Calculated properties

Task: estimate the PBEsol result for Hf2Ti4In3 (C2/m).
Answer: atomic volume 19 A^3/atom

Q: What does r²SCAN give for Sr2Al3 (Cmcm)?
A: The atomic volume is 30 A^3/atom.

Task: estimate the r2SCAN+D3(BJ)-ATM result for Ag3Cu2 (P4/nmm, #129).
Answer: atomic volume 15 A^3/atom

Q: What does PBEsol give for CdHg2Te3 (F222, #22)?
A: The atomic volume is 27 A^3/atom.

Task: estimate the PBEsol result for AlCr2Mn3 (P4/mmm, #123).
Answer: atomic volume 11 A^3/atom

Q: What does PBEsol give for AcLaSe3TeTl2 (Pm, #6)?
A: The atomic volume is 33 A^3/atom.

Task: estimate the PBEsol result for Ag6CaLa2 (P6/mmm, #191).
Answer: atomic volume 23 A^3/atom

Q: What does r²SCAN give for Ga3N2P (Imm2)?
A: The atomic volume is 14 A^3/atom.

Task: estimate the MACE-MPA-0 (machine-learned potential) result for CCo2RuSc (P4/mmm, #123).
Answer: atomic volume 12 A^3/atom

Task: estimate the PBEsol result for ordered Cs1.5Rb0.5AuP (Pm, #6).
Answer: atomic volume 33 A^3/atom

Q: What does PET-MAD-S 1.6 (machine-learned potential) give for Ge4La6PdPt3 (C2, #5)?
A: The atomic volume is 25 A^3/atom.

Task: estimate the PET-MAD-S 1.6 (machine-learned potential) result for Mo4NbW2 (Fmmm, #69).
Answer: atomic volume 16 A^3/atom

Task: estimate the PBEsol result for ordered RbTl2Ta0.5Nb0.5Se4 (P-42m, #111).
Answer: atomic volume 31 A^3/atom

Task: estimate the MEAM (force field) result for Co7Ti5 (P-3m1, #164).
Answer: atomic volume 13 A^3/atom

Task: estimate the HSE06 result for Mo3Pt5 (Cmmm, #65).
Answer: atomic volume 15 A^3/atom

Task: estimate the SevenNet-l3i5 (machine-learned potential) result for Co2Ni4Pd (R3m, #160).
Answer: atomic volume 12 A^3/atom

Q: What does PBEsol give for Ta3Si4 (I4/mmm)?
A: The atomic volume is 15 A^3/atom.

Q: What does r²SCAN give for Mo5NbTi2 (I4/mmm, #139)?
A: The atomic volume is 16 A^3/atom.

Task: estimate the SOGGA result for Np2TaRh9 (P-3m1) (remark: doubtful: the cell isn't fully relaxed).
Answer: atomic volume 15 A^3/atom

Q: What does r2SCAN+SOC give for Mo5Ta4 (I4/mmm, #139)?
A: The atomic volume is 17 A^3/atom.

Task: estimate the r²SCAN result for MgPdSr (Pnma, #62).
Answer: atomic volume 25 A^3/atom

Task: estimate the r²SCAN result for Au3CuPd2Sn6 (C2/m, #12).
Answer: atomic volume 21 A^3/atom

Q: What does SevenNet-0 (machine-learned potential) give for AuCo4Sc (F-43m, #216)?
A: The atomic volume is 14 A^3/atom.

Q: What does r²SCAN give for MgSc2Ir (Fm-3m)?
A: The atomic volume is 19 A^3/atom.